amorphous HfO₂ surface bearing 6.7 OH groups per nm², reaction O-H* + AlMe2(OiPr) → O-AlMe(OiPr)* + CH4 (AlMe2(OiPr) = isopropoxodimethylaluminium), 1.19 nm² supercell | r2SCAN+rVV10 (remark: one patch of a glass that a learned potential made) | Bader charge on the reacting H atom in the transition state: 0.40 e | Bader charge on the reacting Al atom in the transition state: 2.49 e | Bader charge on the reacting C atom in the transition state: -0.61 e
amorphous TiO₂ surface bearing 4.1 OH groups per nm², reaction O-H* + MoO2Cl2 → O-MoO2Cl* + HCl at a full inhibitor layer of aniline (bound by aniline + OH* → C6H6N* + H2O; 2.7 per nm²), 1.46 nm² supercell | r2SCAN+rVV10 (remark: one patch of a glass that a learned potential made) | Bader charge on the reacting H atom in the transition state: 0.47 e | Bader charge on the reacting Mo atom in the transition state: 2.57 e | Bader charge on the reacting Cl atom in the transition state: -0.52 e
methylated amorphous SiO2 (a model of SiOCH), with 2.8 Si-CH3 and 1.4 OH per nm², reaction O-H* + butanal → O-(butanal·H)*, 1.45 nm² cell | r2SCAN+rVV10 (remark: one patch of a glass that a learned potential made; the slab may have a lower form) | Bader charge on the reacting H atom in the transition state: 0.66 e | Bader charge on the reacting C atom in the transition state: 0.86 e
amorphous Si₃N₄ film surface with NH₂ and NH site densities of 4.3 and 4.3 nm⁻², respectively, reaction N-H* + HfCp(NMe2)3 → N-Hf(C5H5)(NMe2)2* + HNMe2 (HfCp(NMe2)3 = (cyclopentadienyl)tris(dimethylamido)hafnium) at a full inhibitor layer of 1,2,4-triazole (bound by triazole + NH2* → C2H2N3* + NH3; 3.4 per nm²), less one molecule per cell,, 1.16 nm² supercell | r2SCAN+rVV10 (remark: an unconfirmed saddle; one patch of a glass that a learned potential made; the slab has a lower form) | Bader charge on the reacting H atom in the transition state: 0.40 e | Bader charge on the reacting Hf atom in the transition state: 2.35 e
amorphous Al₂O₃ surface bearing 7.2 OH groups per nm², reaction O-H* + HfCl4 → O-HfCl3* + HCl at a full inhibitor layer of (dimethylamino)trimethylsilane (bound by SiMe3(NMe2) + H* → SiC3H9* + C2H7N; 2.7 per nm²), less one molecule per cell,, 1.11 nm² supercell | r2SCAN+rVV10 (remark: one patch of a glass that a learned potential made; the slab has a lower form) | Bader charge on the reacting H atom in the transition state: 0.41 e | Bader charge on the reacting Hf atom in the transition state: 2.53 e | Bader charge on the reacting Cl atom in the transition state: -0.47 e